DFT results

Compound	Space group	System	Functional	Remark	Result
cubic MnPt2Sb	Fm-3m	-	PET-OMat-S (machine-learned potential)	-	volume per atom 17.2 Å³ per atom
rhombohedral nickel(III) sulfide	R-3m	under an applied pressure of 4.5 GPa	MS-PBEl	-	density of electronic states g(E) within roughly 0.2 eV on either side of the Fermi level 0.298 states/eV per atom
monoclinic Ca5MgTe5S	Cm	-	HSE06	doubtful	conduction-band effective mass 0.36 m_e
CaGa2Te4	Cccm	-	PET-OMat-S (machine-learned potential)	-	minimum optical phonon frequency ω_min at the Γ point (imaginary modes negative) 26.56 cm⁻¹
MgPd3	P63/mmc	-	r2SCAN	-	density of electronic states g(E) within roughly 0.2 eV on either side of the Fermi level 0.951 states/eV per atom; shear modulus (VRH average) 29.21 GPa; Hill-averaged Young's modulus 81.98 GPa; second-order elastic constant C11 178.6 GPa; second-order elastic constant C12 141.7 GPa; second-order elastic constant C13 101.4 GPa
orthorhombic BeCu2PbTe4	Ama2	-	PBEsol	-	density of electronic states g(E) within roughly 0.4 eV on either side of the Fermi level 0.388 states/eV per atom; ΔE relative to the I-4 configuration 8.872 meV atom⁻¹
Li2HgSnS2Te2	P1	-	PBEsol	-	conduction-band effective mass 0.22 m_e
tetragonal trinickel boride	I-42m	-	MACE-MPA-0 (machine-learned potential)	-	B0 237 GPa
KClF6	R-3m	-0.8% biaxial strain in the (11-20) plane	PBEsol	doubtful: two programs disagree under PBEsol	conduction-band effective mass 1.84 m_e
PdPt5	C2/m	at 7.5 GPa	HSE06	-	calculated Eg 0.00 eV
bcc Sn	Im-3m	-	GFN1-xTB (tight binding)	-	energy relative to the diamond cubic phase -1118 meV atom⁻¹
rhombohedral CdHfF6	R-3	cell parameters taken from CoHfF6	PBEsol	-	calculated lowest direct bandgap 6.033 eV
SnSeO5	C2/c	at 1.5 GPa	HSE06	-	calculated lowest direct bandgap 3.736 eV; optical transition energy (median) 10.98 eV
tetragonal NiCo3	P4/nmm	-	PET-OMat-S (machine-learned potential)	without LO-TO splitting	highest Γ-point phonon frequency 266 cm⁻¹
rhombohedral Cu6Si	R-3m	-	r2SCAN	-	density of electronic states g(E) within roughly 0.2 eV on either side of the Fermi level 0.272 states/eV per atom
tetragonal Rb3MnFe2F9	P4/mmm	-	PBE+U	-	magnetic moment per atom 0.33 Bohr magnetons per atom